Computed values

Task: estimate the LAK on r²SCAN geometries result for an In atom (bonded to 6 O; 3.40 Å from the defect) at an O vacancy holding one H (charge +1; as H on metal; the missing O was bonded to 2 In and 2 Ga; nearest metals Ga at 1.9 Å, In at 2.3 Å, Ga at 2.4 Å, In at 2.5 Å and Ga at 3.4 Å) in In-Ga-O in the amorphous phase (In:Ga at. ratio 3:1) (remark: such values missed their lab check, which had only other elements; a learned potential made the glass; the structure isn't a minimum in HSE06; includes a lasting rearrangement of the glass).
Answer: quadrupole coupling C_Q of ¹¹⁵In 79 MHz

Task: estimate the r²SCAN with semicore states result for an In atom (bonded to 5 O at 2.08 to 2.19 Å) in amorphous In-Zn oxide (In:Zn = 1:1) (defect-free, quenched sample 5) (remark: such values missed their lab check, which had only other elements; a learned potential made the glass).
Answer: quadrupole coupling C_Q of ¹¹⁵In 199 MHz

Task: estimate the LAK on r²SCAN geometries result for an In atom (bonded to 7 O; to 6 O without the defect; 2.58 Å from the defect) at interstitial H (charge +1; as a hydroxyl; nearest metals Zn at 2.3 Å, Ga at 2.4 Å, In at 2.6 Å, Ga at 3.0 Å and In at 3.0 Å) in a-InGaZnO (In:Ga:Zn = 3:2:1) (remark: such values missed their lab check, which had only other elements; a learned potential made the glass; the sign means little, as η is near 1).
Answer: quadrupole coupling C_Q of ¹¹⁵In -69 MHz

Task: estimate the LAK on r²SCAN geometries result for an In atom (bonded to 5 O at 2.12 to 2.23 Å) in In-Zn-O in the amorphous phase (In:Zn at. ratio 2:1) (pristine structure from quench run 6) (remark: such values missed their lab check, which had only other elements; a learned potential made the glass).
Answer: quadrupole coupling C_Q of ¹¹⁵In 118 MHz

Q: What does HSE06 on r²SCAN geometries give for an In atom (bonded to 5 O; 2.74 Å from the defect) at interstitial H (charge -1; as a hydroxyl; nearest metals In at 2.6 Å, In at 2.7 Å, In at 2.9 Å, In at 3.2 Å and In at 3.2 Å) in amorphous In2O3 (remark: such values missed their lab check, which had only other elements; a learned potential made the glass; metals trap two of the electrons, and in HSE06 such forms are almost never as stable as charge +1; includes a lasting rearrangement of the glass)?
A: The quadrupole coupling C_Q of ¹¹⁵In is -139 MHz.

Task: estimate the LAK on r²SCAN geometries result for an In atom (bonded to 6 O; 2.59 Å from the defect) at interstitial H (charge -1; as a hydroxyl; nearest metals In at 2.6 Å, In at 2.6 Å, In at 2.6 Å, Ga at 2.7 Å and Zn at 2.9 Å) in a-InGaZnO (In:Ga:Zn = 5:1:6) (remark: such values missed their lab check, which had only other elements; a learned potential made the glass; it may ionize in a larger cell; metals trap two of the electrons, and in HSE06 such forms are almost never as stable as charge +1; includes a lasting rearrangement of the glass).
Answer: quadrupole coupling C_Q of ¹¹⁵In 126 MHz

Q: What does r²SCAN with semicore states give for an In atom (bonded to 6 O at 2.15 to 2.39 Å) in In-Zn-O in the amorphous phase (In:Zn at. ratio 5:1) (pristine structure from quench run 3) (remark: such values missed their lab check, which had only other elements; a learned potential made the glass)?
A: The quadrupole coupling C_Q of ¹¹⁵In is 157 MHz.

Q: What does LAK on r²SCAN geometries give for an In atom (bonded to 6 O; 2.85 Å from the defect) at interstitial H (charge -1; as H on metal; nearest metals In at 1.9 Å, In at 2.0 Å, Zn at 2.8 Å, In at 2.9 Å and Zn at 3.1 Å) in In-Zn-O in the amorphous phase (In:Zn at. ratio 1:2) (remark: such values missed their lab check, which had only other elements; a learned potential made the glass; usually not the lowest form at this charge; the sign means little, as η is near 1)?
A: The quadrupole coupling C_Q of ¹¹⁵In is 349 MHz.

Q: What does DFT (r2SCAN) give for an In atom (with a share of the trapped electrons; neighbours O at 2.13, 2.20, 2.20 and 2.52 Å; nearest metal In at 2.96 Å; 4.1 Å from the defect) at an O vacancy holding one H (charge -1; as H on metal; the missing O was bonded to 1 In, 1 Ga and 1 Zn; nearest metals Ga at 1.8 Å, Zn at 2.5 Å, In at 2.6 Å, Zn at 3.0 Å and In at 3.5 Å) in a-InGaZnO (In:Ga:Zn = 4:2:3) (remark: such values missed their lab check, which had only other elements; a learned potential made the glass; it may ionize in a larger cell; metals trap two of the electrons, and in HSE06 such forms are almost never as stable as charge +1)?
A: The quadrupole coupling C_Q of ¹¹⁵In is -203 MHz and the field-gradient asymmetry η is 0.57.

Task: estimate the DFT (r2SCAN) result for an In atom (bonded to 5 O; 3.47 Å from the defect) at an O vacancy (charge +2; the missing O was bonded to 2 In and 1 Zn; nearest metals Zn at 1.7 Å, In at 2.5 Å, In at 2.6 Å, In at 3.4 Å and In at 3.5 Å) in amorphous In-Ga-Zn oxide (In:Ga:Zn = 10:1:1) (remark: such values missed their lab check, which had only other elements; a learned potential made the glass; the sign means little, as η is near 1).
Answer: quadrupole coupling C_Q of ¹¹⁵In 103 MHz and field-gradient asymmetry η 0.92

Q: What does r²SCAN with semicore states give for an In atom (bonded to 5 O at 2.14 to 2.20 Å) in a-InGaZnO (In:Ga:Zn = 3:1:1) (pristine structure from quench run 5) (remark: such values missed their lab check, which had only other elements; a learned potential made the glass)?
A: The quadrupole coupling C_Q of ¹¹⁵In is 237 MHz.

Task: estimate the DFT (r2SCAN) result for an In atom (bonded to 5 O; to 6 O without the defect; 2.48 Å from the defect) at an O vacancy (charge 0; the missing O was bonded to 2 In and 2 Ga; nearest metals Ga at 1.6 Å, In at 1.8 Å, In at 2.5 Å, Ga at 2.8 Å and Zn at 2.9 Å) in a-InGaZnO (In:Ga:Zn = 2:3:1) (remark: such values missed their lab check, which had only other elements; a learned potential made the glass).
Answer: quadrupole coupling C_Q of ¹¹⁵In 262 MHz and field-gradient asymmetry η 0.83

Task: estimate the LAK on r²SCAN geometries result for an In atom (with a share of the trapped electrons; neighbours O at 2.20, 2.27, 2.37 and 2.40 Å; nearest metal Ga at 3.19 Å; 1.95 Å from the defect) at an O vacancy (charge 0; the missing O was bonded to 2 In and 2 Ga; nearest metals In at 2.0 Å, Ga at 2.0 Å, Ga at 2.4 Å, In at 2.9 Å and In at 3.4 Å) in In-Ga-O in the amorphous phase (In:Ga at. ratio 1:1) (remark: such values missed their lab check, which had only other elements; a learned potential made the glass).
Answer: quadrupole coupling C_Q of ¹¹⁵In 165 MHz and field-gradient asymmetry η 0.64

Q: What does r²SCAN with semicore states give for an In atom (bonded to 6 O at 2.07 to 2.23 Å) in amorphous InGaZnO4 (cooled at 3 K/ps) (defect-free, quenched sample 6) (remark: such values missed their lab check, which had only other elements; a learned potential made the glass)?
A: The quadrupole coupling C_Q of ¹¹⁵In is 127 MHz.

Q: What does DFT (r2SCAN) give for an In atom (bonded to 6 O; to 5 O without the defect; 2.75 Å from the defect) at interstitial H (charge -1; as a hydroxyl; nearest metals In at 2.5 Å, In at 2.7 Å, In at 2.7 Å, In at 2.7 Å and In at 2.8 Å) in In-Ga-O in the amorphous phase (In:Ga at. ratio 2:1) (remark: such values missed their lab check, which had only other elements; a learned potential made the glass; metals trap two of the electrons, and in HSE06 such forms are almost never as stable as charge +1; includes a lasting rearrangement of the glass)?
A: The quadrupole coupling C_Q of ¹¹⁵In is -82 MHz and the field-gradient asymmetry η is 0.65.

Task: estimate the LAK on r²SCAN geometries result for an In atom (bonded to 5 O at 2.05 to 2.26 Å) in amorphous In-Ga-Zn oxide (In:Ga:Zn = 2:1:3) (defect-free, quenched sample 6) (remark: such values missed their lab check, which had only other elements; a learned potential made the glass).
Answer: quadrupole coupling C_Q of ¹¹⁵In -368 MHz

Q: What does LAK on r²SCAN geometries give for an In atom (bonded to 5 O and 1 H; to 5 O without the defect; 1.95 Å from the defect) at an O vacancy holding one H (charge -1; as H on metal; the missing O was bonded to 1 In and 2 Ga; nearest metals Ga at 1.9 Å, In at 2.0 Å, Ga at 2.5 Å, Zn at 2.7 Å and In at 3.1 Å) in a-InGaZnO (In:Ga:Zn = 1:2:1) (remark: such values missed their lab check, which had only other elements; a learned potential made the glass; metals trap two of the electrons, and in HSE06 such forms are almost never as stable as charge +1; includes a lasting rearrangement of the glass)?
A: The quadrupole coupling C_Q of ¹¹⁵In is -241 MHz.

Q: What does HSE06 on r²SCAN geometries give for an In atom (bonded to 5 O; 3.68 Å from the defect) at an O vacancy holding one H (charge -1; as H on metal; the missing O was bonded to 2 In and 1 Ga; nearest metals Ga at 1.6 Å, In at 1.6 Å, In at 2.8 Å, Ga at 3.2 Å and Zn at 3.5 Å) in amorphous In-Ga-Zn oxide (In:Ga:Zn = 2:1:2) (remark: such values missed their lab check, which had only other elements; a learned potential made the glass; it may ionize in a larger cell; metals trap two of the electrons, and in HSE06 such forms are almost never as stable as charge +1)?
A: The quadrupole coupling C_Q of ¹¹⁵In is -407 MHz.

Task: estimate the LAK on r²SCAN geometries result for an In atom (bonded to 6 O; 3.79 Å from the defect) at interstitial H (charge -1; as H on metal; nearest metals In at 1.9 Å, In at 2.0 Å, Ga at 3.2 Å, Ga at 3.2 Å and In at 3.5 Å) in In-Ga-O in the amorphous phase (In:Ga at. ratio 1:2) (remark: such values missed their lab check, which had only other elements; a learned potential made the glass; usually not the lowest form at this charge; includes a lasting rearrangement of the glass).
Answer: quadrupole coupling C_Q of ¹¹⁵In -243 MHz

Task: estimate the r²SCAN with semicore states result for an In atom (bonded to 6 O at 2.11 to 2.44 Å) in In-Zn-O in the amorphous phase (In:Zn at. ratio 1:5) (pristine structure from quench run 5) (remark: such values missed their lab check, which had only other elements; a learned potential made the glass).
Answer: quadrupole coupling C_Q of ¹¹⁵In 128 MHz

Task: estimate the LAK on r²SCAN geometries result for an In atom (bonded to 6 O at 2.05 to 2.57 Å) in a-InGaZnO (In:Ga:Zn = 4:1:1) (pristine structure from quench run 5) (remark: such values missed their lab check, which had only other elements; a learned potential made the glass; the sign means little, as η is near 1).
Answer: quadrupole coupling C_Q of ¹¹⁵In -220 MHz

Q: What does HSE06 on r²SCAN geometries give for an In atom (bonded to 5 O; 3.88 Å from the defect) at an O vacancy with one H 4.1 Å away (charge -1; as H on metal; the missing O was bonded to 1 In and 3 Zn; the metals nearest to the vacant site are In at 1.4 Å, Zn at 1.8 Å, Zn at 2.1 Å, Zn at 2.7 Å and Zn at 3.3 Å) in amorphous In-Zn oxide (In:Zn = 1:3) (remark: such values missed their lab check, which had only other elements; a learned potential made the glass; it may ionize in a larger cell; metals trap two of the electrons, and in HSE06 such forms are almost never as stable as charge +1)?
A: The quadrupole coupling C_Q of ¹¹⁵In is -232 MHz.